Formula	Space group	System	Theory	Remark	Result
bare (100) face of TiN	-	H2 adsorbed on a full inhibitor layer of aniline (bound by aniline → C6H6N* + ½ H2; 4.5 per nm²), in-plane cell area 1.78 nm², pressure of the gas 10 Pa	transition-state theory on optB88-vdW//r²SCAN+rVV10	r2SCAN+rVV10 missed its lab check on layers' densities and losses	log10 of the equilibrium fractional coverage by the intact molecule, ignoring reactions (250 °C) -8.4
gaseous MeNHNH2⁺	-	doublet, cation of: methylhydrazine	ωB97X-D3(BJ)	-	zero-point energy 2.214 eV
bare m-HfO<sub>2</sub>(001) surface	-	surface Hf atom (bonded to 6 O; 0.8 Å below the adsorbate-free surface's top heavy atom) beside intact adsorbed acetic acid, areal coverage of 0.95 per square nanometer	PBEsol ΔSCF on r²SCAN+rVV10 geometries	its lab check passed, but had no case like this; the surface is metastable, as it has a lower form; at best metastable, as a reacted form is lower; a bond of the surface opens; less sure for a transition metal in a compound	core-level Hf 4f7/2 binding-energy shift (relative to the substrate's own line) 0.18 eV
adsorbed O adatom on a free-standing single puckered layer of SnS	-	-	rev-vdW-DF2	one charge is never the lowest in HSE06 (negative U); an unsure charge correction; its spin or shape changed in this method; such values missed their lab check	transition level above valence band (-1/-2) 1.08 eV; transition level below conduction band (-1/-2) 0.42 eV; transition level relative to the vacuum level (-1/-2) -3.71 eV
amorphous In-Ga-Zn-O (In:Ga:Zn = 5:1:3)	-	O atom (neighbours Zn at 1.98 Å (which has 4 O), In at 2.15 Å (6 O), In at 2.20 Å (6 O); 2.67 Å from the defect) at interstitial H (charge -1; as H on metal; nearest metals Zn at 1.7 Å, In at 1.8 Å, Zn at 2.6 Å, Zn at 3.1 Å and Ga at 3.2 Å)	HSE06 ΔSCF on r²SCAN geometries	not checked against measurements; a learned potential made the glass; usually not the lowest form at this charge; without the cell's charged background, about 0.2 eV higher per unit of positive charge	core-level O 1s binding-energy shift (relative to its element's mean in the defect-free film) -0.73 eV
clean W(110) surface	-	reaction Ta(NtBu)(NMe2)3 → Ta(NtBu)(NMe2)2* + NMe2* (Ta(NtBu)(NMe2)3 = (tert-butylimido)tris(dimethylamido)tantalum) at a full inhibitor layer of aniline (bound by aniline → C6H6N* + ½ H2; 2.0 per nm²), less one molecule per cell,, in-plane cell area 1.48 nm²	rev-vdW-DF2//r²SCAN+rVV10	not checked against measurements; an unconfirmed saddle	transition-state energy (relative to the separated reactants) -1.81 eV; activation barrier (from the adsorbed state) 0.18 eV; shift of the transition-state energy by the inhibitor (inhibited less uninhibited surface, each at its best site) 1.91 eV
gas-phase reaction PH2(OtBu) → PH2 + OtBu	-	-	ωB97M-V//PBE0-D3(BJ)	not checked against measurements	bond dissociation enthalpy at 298 K 331.9 kJ/mol; Gibbs energy of reaction at 298 K and 1 bar 281 kJ/mol; Gibbs energy of reaction at 500 K and 1 bar 245 kJ/mol; Gibbs energy of reaction at 700 K and 1 bar 209 kJ/mol
B-Nb2O5	C2/c	S on O's site, on the 8f site with 2 Nb neighbours at a mean 1.94 Å	DD-RSH-CAM	an unsure finite-size correction	transition level above valence band (+6/+4) 3.19 eV; transition level below conduction band (+6/+4) 1.77 eV
gas-phase reaction Hf(iPr)Cl3 → HfCl3 + iPr	-	-	ωB97M(2)//PBE0-D3(BJ)	not checked against measurements	bond dissociation enthalpy at 298 K 293.6 kJ/mol
gaseous pyrimidine	-	-	CCSD(T)//ωB97X-D3(BJ)	-	vertical ionization energy 9.80 eV
Si(100)-(2×1), with one Cl on each dimer atom	-	etch step (*Si)2(*SiCl)SnCl + HCl(g) → (*Si)2SnCl2 + *SiHCl (HCl breaking the Sn-Si dimer bond; Sn in place of the reacting Si atom), 1.18 nm² cell	transition-state theory on HSE06-D3(BJ)//r²SCAN+rVV10 with a ωB97M-V cluster correction	r2SCAN+rVV10 missed its lab check on barriers	log10 of the rate of crossing the barrier in s⁻¹ (from the gas at 1 Torr, per free site, 25 °C) -26.4; log10 of the rate of crossing the barrier in s⁻¹ (from the gas at 1 Torr, per free site, 250 °C) -13.9; log10 of the rate of crossing the barrier in s⁻¹ (from the gas at 1 Torr, per free site, 600 °C) -7.1; log10 of the rate constant of crossing the barrier in s⁻¹ (from the adsorbed state, 25 °C) -19.8; log10 of the rate constant of crossing the barrier in s⁻¹ (from the adsorbed state, 250 °C) -6.4
amorphous In-Ga-Zn oxide (In:Ga:Zn = 4:2:3)	-	H atom (neighbours In at 1.99 Å (which has 5 O), In at 2.08 Å (4 O); nearest O at 2.54 and 2.71 Å) at an O vacancy holding one H (charge +1; as H on metal; the missing O was bonded to 3 In; nearest metals In at 2.1 Å, In at 2.2 Å, In at 2.4 Å, In at 3.1 Å and In at 3.2 Å)	HSE06 on r²SCAN geometries	such values missed their lab check, which had only other elements; a learned potential made the glass	quadrupole coupling C_Q of ²H 0.024 MHz; field-gradient asymmetry η 0.83
bcc Mo Σ13 (510)[001] symmetric tilt grain boundary containing F	-	areal solute density 1/0.76 nm⁻²	RPBE	the same calculation in r2SCAN missed its lab check	segregation energy from a substitutional site in bulk Mo (negative if bound) (most stable site) -2.70 eV
the gas-phase ion-pair formation e⁻ + Rh(NMe2)2 → Rh(NMe2)⁺ + NMe2⁻ + e⁻	-	-	B2GP-PLYP-D3(BJ)//ωB97X-D3(BJ)	not checked against measurements; a ground state's spin is unsure	thermochemical threshold energy at 0 K 9.19 eV
amorphous InGaZnO<sub>4</sub> with 6.9 OH groups/nm²	-	N atom (bonded to 2 C and Sn, and to Ga of the surface; one of 2 alike) of intact adsorbed Sn(NMe2)4, areal coverage of 0.86 per square nanometer	r²SCAN ΔSCF on r²SCAN+rVV10 geometries	its lab check passed, but had no case like this; one small patch, and a learned potential made the glass; the surface is metastable, as it has a lower form; at best metastable, as a reacted form is lower	core-level N 1s binding energy (from the vacuum level of the adsorbate-free surface, calibrated to one measured line) 403.80 eV
TiCl<sub>3</sub>I → TiCl<sub>3</sub> + I (gas phase)	-	-	PBE0-D3(BJ)//ωB97X-D3(BJ)	not checked against measurements	bond dissociation energy at 0 K 2.38 eV
reaction GaH<sub>2</sub>Br⁺(g) → GaHBr(g) + H⁺(g)	-	-	ωB97M-V//ωB97X-D3(BJ)	not checked against measurements	dissociation energy at 0 K 6.65 eV
beta-Ga<sub>2</sub>O<sub>3</sub>	-	gallium vacancy, q = -1, S = 1, Ga site with 4 O neighbors at an average of 1.84 Å, approximate C2h symmetry	r²SCAN on HSE06 geometries	-	net spin on all the Ga atoms -0.04 electrons; net spin on all the O atoms 2.04 electrons
hydroxylated monoclinic ZrO<sub>2</sub>(-111) with 4.5×10¹⁴ bridging OH/cm², after adsorbing 4.5×10¹⁴ HCl/cm²	-	1.33 nm² slab cell	RPBE//r²SCAN+rVV10	a rebuilt layer, which a real surface needn't reach	shift of the vacuum level from the unmodified surface (against the potential deep in the slab) 1.60 eV
regular Si-O bond near the interface of HfO2/SiO2 on Si0.75Ge0.25(001) strained to Si	-	0.5 Å into the amorphous SiO2 from interface 1, the upper (001) face of Si0.75Ge0.25 against SiO2, total charge 0, reaction: Si-O + HF → Si-F + H-O	r²SCAN	one path at one site in one model; not checked against measurements	forward barrier 0.96 eV; reverse barrier 0.79 eV; reaction energy (final less initial state) 0.18 eV
4H-SiC	P6<sub>3</sub>mc	lead at the silicon position, 4H, Si(h) site, neutral defects at 1×10²⁰ cm⁻³, directionally averaged	PBEsol (partly with r²SCAN force constants) + T-matrix and Boltzmann transport	the same calculation in r2SCAN missed its lab check; from a small supercell, whose images affect the defect strongly	lattice thermal conductivity at 300 K (with only the defect's mass change) 128 W/(m K); lattice thermal conductivity at 300 K (with only the defect's force-constant change) 314 W/(m K)
lone NO molecule on a substrate-free, pristine SiO<sub>2</sub> sheet with the hexagonal bilayer structure	-	-	rev-vdW-DF2 on r²SCAN+rVV10 geometries	r2SCAN+rVV10 missed its lab check on the few such cases measured; partly strain, at r2SCAN+rVV10's lattice constant	energy relative to the free gas (at the transition state for passing through) 0.52 eV; barrier to pass through the sheet from its deepest physisorption well 0.64 eV; barrier from its well within the opening to the highest point of its way through 0.56 eV
a shorted capacitor of tetragonal (P4mm) PbTiO3 (001) between SrO-ended SrNbO3(001) electrodes	-	17 cation planes thick, ending in TiO2, cubic perovskite SrNbO3 strained to fit the film, abrupt single-domain model, planes counted from the interface that the polarization points away from	r²SCAN+rVV10	not checked against measurements	density of states at the Fermi level in cation plane 7 0.30 per eV per cation; density of states at the Fermi level in cation plane 8 0.0045 per eV per cation; density of states at the Fermi level in cation plane 9 0.46 per eV per cation; density of states at the Fermi level in cation plane 10 0.0062 per eV per cation; density of states at the Fermi level in cation plane 11 0.65 per eV per cation; density of states at the Fermi level in cation plane 12 0.0090 per eV per cation
cleavage of the Si-N bond in Si(NH<sub>2</sub>)<sub>3</sub>-N(SiH<sub>3</sub>)<sub>2</sub> (a Si3N4 model cluster) by aqueous F⁻	-	3 additional explicit H₂O, etchant at 1 mol L⁻¹, associative reaction path	LC-ωPBE-D3(BJ)/SMD//B3LYP-D4	this method missed its lab check	Gibbs energy of the reactant complex relative to the separated reactants (25 °C) 30.0 kJ/mol; Gibbs energy of the first transition state relative to the separated reactants (Si-F forms, 25 °C) 62.9 kJ/mol; Gibbs energy of the intermediate relative to the separated reactants (adduct, 25 °C) 56.9 kJ/mol; Gibbs energy of the second transition state relative to the separated reactants (Si-N breaks, 25 °C) 98.9 kJ/mol; Gibbs energy of the product complex relative to the separated reactants (25 °C) 23.8 kJ/mol
amorphous ternary oxide containing indium and gallium in a mole ratio of 3 to 1	-	O atom (neighbours In at 2.06 Å (which has 4 O), In at 2.14 Å (5 O), In at 2.30 Å (6 O), In at 2.41 Å (6 O); 2.82 Å from the defect) at an O vacancy (charge +1; the missing O was bonded to 3 In; nearest metals In at 2.1 Å, In at 2.3 Å, In at 2.4 Å, In at 2.8 Å and Ga at 3.7 Å)	HSE06 on r²SCAN geometries	a learned potential made the glass; it may ionize in a larger cell; this form is never the stable one in HSE06	net s spin on the atom (in its PAW sphere) 0.009 electrons; net p spin on the atom (in its PAW sphere) 0.058 electrons
amorphous In-Ga-Zn oxide (In:Ga:Zn = 1:1:2)	-	H atom (of a hydroxyl; nearest O at 0.984 and 1.81 Å; its O has Zn at 1.93 Å (which has 4 O), Zn at 2.05 Å (5 O), Zn at 2.06 Å (4 O)) at interstitial H (charge +1; as a hydroxyl; nearest metals Zn at 2.3 Å, Zn at 2.6 Å, Zn at 2.6 Å, In at 2.7 Å and In at 2.8 Å)	HSE06 on r²SCAN geometries	such values missed their lab check, which had only other elements; a learned potential made the glass	quadrupole coupling C_Q of ²H 0.234 MHz; field-gradient asymmetry η 0.01
dissociative ionization of gaseous B<sub>2</sub>(OH)<sub>4</sub> by electron impact to give HOBB(OH)<sub>2</sub> + OH⁺ + 2 e⁻	-	parent molecule: tetrahydroxydiboron	ωB97M-V//ωB97X-D3(BJ)	not checked against measurements	thermochemical threshold energy at 0 K 19.31 eV
amorphous In-Ga-Zn-O (In:Ga:Zn = 3:1:1)	-	In atom (bonded to 6 O; 3.19 Å from the defect) at an O vacancy holding one H (charge +1; as H on metal; the missing O was bonded to 1 In and 3 Zn; nearest metals Zn at 2.0 Å, Zn at 2.1 Å, Zn at 2.4 Å, In at 2.5 Å and In at 3.0 Å)	LAK on r²SCAN geometries	such values missed their lab check, which had only other elements; a learned potential made the glass	quadrupole coupling C_Q of ¹¹⁵In -327 MHz
polar orthorhombic (Pca21) HfO<sub>2</sub> with Ti on 12.5% of the cation sites	-	(001)-oriented film, ε = -2% (biaxial), one Hf<sub>28</sub>Ti<sub>4</sub>O<sub>64</sub> special quasirandom structure, monodomain, x1 along the long cell axis, x3 along P referenced to fluorite	r²SCAN+rVV10	-	clamped-ion piezoelectric constant e33 0.68 C/m²; internal-strain part of the piezoelectric constant e33 -1.40 C/m²; clamped-ion elastic constant C33 468 GPa
Y-substituted wurtzite AlN (16.7% cation-site substitution)	-	Al<sub>40</sub>Y<sub>8</sub>N<sub>48</sub> SQS (one configuration), (0001) film strained biaxially by 0%, homogeneous +P to -P or reverse switching through the layered hexagonal structure	r²SCAN+rVV10	-	volume per cation site (at the transition state) 21.01 Å³; c/a ratio (at the transition state) 1.448; calculated band gap (at the transition state) 2.6 eV
H_i in a-In-Ga-Zn-O (In:Ga:Zn = 1:1:4)	-	q = -1, d(H–Zn) = 1.65 Å, 1.87 Å, d<sub>min</sub>(H···O) = 2.53 Å	r²SCAN	a learned potential made the glass; this method's wavenumbers just missed their lab check	highest harmonic wavenumber of H 1461 cm-1; Bader charge of H -0.44 e
Be-doped m-HfO<sub>2</sub> (P21/c), 3.12 cat% Be, with 1.56% compensating O vacancies	-	Hf<sub>31</sub>BeO<sub>63</sub> SQS supercell, one configuration, matched to the polar phase's (111) plane at 0% biaxial strain, own lowest-energy orientation	r²SCAN+rVV10	the monoclinic phase is strongly distorted	effective coordination number of Be 3.0; mean bond length of Be 1.564 Å; effective coordination number of Hf 6.2; mean bond length of Hf 2.109 Å; effective coordination number of O 3.1; mean bond length of O 2.086 Å